At the HSEsol level, Ru₅Ni in P6̄m2, #187 (20 GPa) shows a volume of 12.0 Å3/atom. At the r²SCAN level, MgHfIrAl in F-43m (on the lattice of MgHfIrGa) shows a density of states within about 0.2 eV of the Fermi energy of 0.179 states/eV per atom and a mean Fermi velocity ⟨v_F⟩ of 3.129 10⁵ m/s. According to LDA, Ba3La in Pmm2 (on the lattice of Ba3Sr) (remark: doubtful) has a mean Fermi velocity ⟨v_F⟩ of 1.924 10⁵ m/s. According to GGA-PBEsol, BaCaAu2Ag2 in P-3m1 has a bulk modulus B_0 of 55 GPa. At the r²SCAN level, ZnSiN2 in R-3m (-0.5% uniaxial strain along [11-20]) shows a calculated lowest direct bandgap of 3.434 eV. According to GGA-PBEsol, Rb₂TeS₂F₄ in C2/m, #12 has an arithmetic mean of the Voigt and Reuss shear moduli of 4.25 GPa, an E_VRH of 11.15 GPa, a Γ-point frequency of the computational cell's topmost phonon branch of 461.6 cm^-1, a ν (Hill average) of 0.311, a longitudinal sound velocity v_l (polycrystalline) of 2.092 km/s and a shear sound speed (polycrystalline) of 1.095 km/s. According to GGA-PBEsol, Ni₂In₂Sb in P3̄m1, #164 (at the lattice parameters of Au₂In₂Sb) (remark: without LO-TO splitting) has a maximum zone-center phonon frequency (no LO-TO splitting) of 194 cm^-1. According to r²SCAN, Ca₂Pt₃Cu in R3̄m, #166 has a (ρλ)_c of 15.53 10⁻¹⁶ Ω m². According to SevenNet-l3i5 (machine-learned potential), TiMoN₂ in I4₁/amd, #141 (remark: without LO-TO splitting) has a maximum zone-center phonon frequency (no LO-TO splitting) of 343 cm^-1. At the mBEEF level, Mg₂RuGa₃ in R3̄m, #166 shows a density of states within about 0.2 eV of the Fermi energy of 0.355 states/eV per atom. According to GGA-PBEsol, In2Ga2N3As in Pm has a density of states within about 0.4 eV of the Fermi energy of 0.126 states/eV per atom, an arithmetic mean of the Voigt and Reuss shear moduli of 45.83 GPa, an E_VRH of 121.5 GPa, a Γ-point frequency of the computational cell's topmost phonon branch of 557.2 cm^-1, a ν (Hill average) of 0.325 and a Vickers hardness predicted by an empirical model of 6.920 GPa. According to r²SCAN, ScPtPdZn in I-4m2 (remark: without LO-TO splitting) has a maximum zone-center phonon frequency (no LO-TO splitting) of 260 cm^-1. At the GGA-PBEsol level, hafnium germanate in I4̄m2, #119 shows a Δn (n_e − n_o) of 0.012. According to HSE06+D3(BJ), boron monoselenide in R3̄m, #166 (at the lattice parameters of BS) (remark: doubtful: a control may not isolate what it is meant to, or may not be quite as described) has a calculated lowest direct bandgap of 4.440 eV. At the GFN1-xTB (tight binding) level, Si₃C₂ in Cm, #8 (biaxially strained by -1.6% in the (001) plane) shows a density of states within about 0.2 eV of the Fermi energy of 0.226 states/eV per atom, an elastic strain energy of 3.828 meV atom⁻¹ and an average in-plane normal stress (+ tensile, − compressive) of -3.038 GPa. At the rMS-RPBEl level, Ca2PtO4 in Cmmm shows an average electron effective mass of 1.62 m₀. At the PBEsol+SOC level, FeCo₂Mg₄ in I4/mmm, #139 shows a calculated E_gap of 0.00 eV. At the PET-MAD-S 1.6+D3(BJ) (machine-learned potential) level, LaFCl2 in P63/mmc shows a ΔH_f of -3.39 eV per atom. At the GGA-PBEsol level, Ti₂MnTl in P4/mmm, #123 (remark: doubtful: it relaxed to a cell whose proportions differ from the given one's by over 8%) shows a density of states within about 0.4 eV of the Fermi energy of 0.663 states/eV per atom and a Γ-point frequency of the computational cell's topmost phonon branch of 301.5 cm^-1. At the PET-OMAD-S (machine-learned potential) level, TaNb₄Mo in Cmmm, #65 (remark: without LO-TO splitting) shows a maximum zone-center phonon frequency (no LO-TO splitting) of 223 cm^-1. According to GGA-PBEsol, Cu₆SnMoSe₄S₄ in Imm2, #44 has a bulk modulus B_0 of 61 GPa. According to HSE06, AuAlS2 in P3m1 has a volumetric mass density of 6.592 g/cm3, an average nearest-neighbor distance ⟨d_NN⟩ of 2.370 Å, a cell parameter a of 3.502 Å, a unit-cell parameter c of 6.833 Å and a ⟨d⟩ from the Au site to its 4 NNs of 2.653 Å. At the GW (G0W0 from r2SCAN) level, Sc₂CuAgSn₂S₆ in Cm, #8 shows a calculated E_gap of 1.51 eV. According to PBEsol+D3, ZnIn2S2Se2 in P1 (at 6 GPa) has a calculated lowest direct bandgap of 1.158 eV. According to r2SCAN+D4, Cd2MgZn3S2Se4 in P1 has a reciprocal of the direction-averaged inverse hole effective mass of 0.351 m₀ and a mixing enthalpy with respect to Imm2 CdZn₂SSe₂ and Imm2 CdMg₂SSe₂ of 5.132 meV atom⁻¹. According to LDA, Rb₂AuI in R3̄m, #166 has a calculated lowest direct bandgap of 2.933 eV. At the PET-MAD-S 1.6 (machine-learned potential) level, KGaF₃ in P1̄, #2 shows an arithmetic mean of the Voigt and Reuss shear moduli of 11.99 GPa, an E_VRH of 30.89 GPa, a Γ-point frequency of the computational cell's topmost phonon branch of 583.9 cm^-1, a ν (Hill average) of 0.288, a longitudinal sound velocity v_l (polycrystalline) of 3.560 km/s and a shear sound speed (polycrystalline) of 1.942 km/s. According to vdW-DF-cx, Au₂AsPSe₈ in P1, #1 has a ΔH_f of 0.11 eV per atom. At the HSE06 level, RhPtNiAl₃ in P3m1, #156 (ε_biax = -4.5% in the (0001) plane, all other strains zero) shows a calculated E_gap of 0.00 eV. According to HSE06, Mg₂AgInSe₄ in I4̄2m, #121 (3 GPa) has a calculated lowest direct bandgap of 2.354 eV. At the r²SCAN level, α′-Ag₃In (under uniaxial strain of +0.5% in the [111] direction) shows a calculated E_gap of 0.00 eV. At the r²SCAN level, Cs2KRbSe2 in P-4m2 (on the lattice of Cs2KRbTe2) (remark: without LO-TO splitting) shows a maximum zone-center phonon frequency (no LO-TO splitting) of 86 cm^-1.